Simulation summary

crystal; case; theory; remark; reaction energy ΔE for taking up the ligand [eV]
amorphous AlF3; reaction Al* + F* + SiH4(g) → AlH* + SiH3F(g) at a top Al atom (originally bonded to 5 F), 1.39 nm² surface cell; RPBE//r2SCAN+rVV10; "not checked against measurements; one site of one small amorphous model"; 0.57
bare amorphous Al2O3; reaction Al* + Hacac(g) → Al(acac)* + H* (on O) at a top Al atom (originally bonded to 3 O), 1.11 nm² cell; HSE06-D3(BJ)//r2SCAN+rVV10; "not checked against measurements; one patch of a glass that a learned potential made"; -3.08
bare a-HfO2; reaction Hf* + CH3COOH(g) → Hf(CH3COO)* + H* (on O) at a top Hf atom (originally bonded to 5 O), 1.19 nm² surface cell; RPBE//r2SCAN+rVV10; "not checked against measurements; one patch of a glass that a learned potential made"; -1.34
fluorine-terminated bixbyite-type In2O3(111) with a F surface density of 3.4 nm⁻²; reaction In(HCOO)* + F* + HCOOH(g) → In(HCOO)2* + HF(g) at a top In atom (originally bonded to 3 O and 3 F), 1.78 nm² surface cell; rev-vdW-DF2//r2SCAN+rVV10; "not checked against measurements; a state may be metastable"; 0.11
clean (010)-oriented β-Ga2O3 slab; reaction GaCl3* + PMe3(g) → GaCl3(PMe3)* at a top Ga atom (originally bonded to 3 O), 1.37 nm² surface cell; RPBE//r2SCAN+rVV10; "not checked against measurements; a state may be metastable; the surface is metastable, as it has a lower form"; -0.29
HfF4(100); reaction Hf(OCH3)3* + F* + CH3OH(g) → Hf(OCH3)4* + HF(g) at a top Hf atom (originally bonded to 6 F), 1.52 nm² cell; HSE06-D3(BJ)//r2SCAN+rVV10; "not checked against measurements; a state may be metastable"; 0.53